First-principles data

At the LAK ΔSCF on r2SCAN geometries level, an In atom (with a share of the trapped electrons; neighbours O at 2.06, 2.09 and 2.15 Å; nearest metal In at 2.92 Å; 1.46 Å from the defect) at an O vacancy (charge 0; the missing O was bonded to 3 In and 1 Ga; nearest metals In at 1.5 Å, Ga at 1.8 Å, In at 2.3 Å, In at 2.4 Å and Zn at 3.0 Å) in a-InGaZnO (In:Ga:Zn = 3:1:2) (remark: not checked against measurements; a learned potential made the glass; it may ionize in a larger cell) shows a ΔE$_{B}$(In 3d) with respect to the pristine-film In average of -0.23 eV.
According to HSE06 ΔSCF on r2SCAN geometries, an In atom (neighbours O at 2.03, 2.04, 2.11, 2.16 and 2.19 Å; nearest metal In at 3.13 Å) in amorphous In-Ga oxide (In:Ga = 2:1) (defect-free, quenched sample 4) (remark: not checked against measurements; a learned potential made the glass) has a ΔE$_{B}$(In 3d) with respect to the pristine-film In average of -0.42 eV.
At the LAK ΔSCF on r2SCAN geometries level, an In atom (with a share of the trapped electrons; neighbours O at 2.14, 2.22, 2.22 and 2.29 Å; nearest metal In at 3.04 Å; 1.91 Å from the defect) at an O vacancy (charge 0; the missing O was bonded to 4 In; nearest metals In at 1.9 Å, In at 2.0 Å, In at 2.4 Å, In at 2.5 Å and In at 3.6 Å) in a-In$_{2}$O$_{3}$ (remark: not checked against measurements; a learned potential made the glass; it may ionize in a larger cell) shows a ΔE$_{B}$(In 3d) with respect to the pristine-film In average of -0.33 eV.
At the HSE06 ΔSCF on r2SCAN geometries level, an In atom (neighbours O at 2.06, 2.08, 2.29 and 2.35 Å; H at 1.75 Å; nearest metal Zn at 3.14 Å; 1.75 Å from the defect) at an O vacancy holding one H (charge -1; as H on metal; the missing O was bonded to 4 In; nearest metals In at 2.1 Å, In at 2.1 Å, In at 2.5 Å, In at 2.6 Å and In at 2.8 Å) in a-InGaZnO (In:Ga:Zn = 3:1:1) (remark: not checked against measurements; a learned potential made the glass; it may ionize in a larger cell; metals trap two of the electrons, and in HSE06 such forms are almost never as stable as charge +1; without the cell's charged background, about 0.2 eV higher per unit of positive charge) shows a ΔE$_{B}$(In 3d) with respect to the pristine-film In average of -0.03 eV.